DFT results

Formula; Symmetry; System; Functional; Remark; Result
Hf5Mn4Co; P4/mmm; -; HSE12s; doubtful: it relaxed to a cell whose proportions differ from the given one's by over 8%; "density of states within about 0.2 eV of the Fermi level 0.412 states/eV per atom; spin polarisation near the Fermi level 13.01 %; largest spin moment on one atom 4.587 μB"
Mg4Au3In; R-3m; -; r²SCAN; -; volume 18.5 Å³ per atom
PdNi5; P-62m; -; GGA-PBEsol; -; "elastic constant C13 153.0 GPa; elastic constant C33 357.9 GPa; elastic constant C44 58.78 GPa; largest spin moment on one atom 0.703 μB; Poisson's ratio (Hill average) 0.348; longitudinal speed of sound in a polycrystal 5.688 km/s"
BaAl4O7; C2/c; +1.2% strain applied along the [001] axis; r²SCAN; -; "energy relative to the unstrained cell 0.942 meV/atom; uniaxial stress, positive in tension 2.024 GPa"